When an N dangling bond (backed by two Si and one Ga) with added F near the interface of Si3N4 on the polar faces of Al0.25Ga0.75N (1.1 Å into the amorphous Si3N4 from interface 1, the metal face, (0001), of Al0.25Ga0.75N against Si3N4) is calculated with HISS (remark: one site in one model; the glass itself may hold the carrier; a lower structure may be missing; the passivant also bonds to other atoms; the carrier is trapped on other atoms nearby; the same calculation in HSE06 missed its lab check), the transition level above valence band of Al0.25Ga0.75N (+2/+1) is 0.86 eV. When a nitrogen dangling bond with three Ga neighbours plus an added F atom, near the interface of an Al2O3 on Al0.25Ga0.75N(0001) stack (1.2 Å into the Al0.25Ga0.75N from interface 2, the N face, (000-1), of Al0.25Ga0.75N against Al2O3) is calculated with TASK (remark: one site in one model; a lower structure may be missing; the passivant doesn't stay bonded at the defect; the defect moves or rebonds away from this site; its depth differs with its charge; the same calculation in HSE06 missed its lab check), the transition level above valence band of Al0.25Ga0.75N (0/-1) is 0.50 eV and the transition level above valence band of Al0.25Ga0.75N (-1/-2) is 1.39 eV. We ran TASK on an O vacancy near the interface of SiO2 on polar Al0.25Ga0.75N surfaces (2.6 Å into the amorphous SiO2 from interface 1, the metal face, (0001), of Al0.25Ga0.75N against SiO2, at a site bonded to 2 Si) (remark: one site in one model; the same calculation in HSE06 missed its lab check) and found that its transition level above valence band of Al0.25Ga0.75N (+2/0) is 1.08 eV.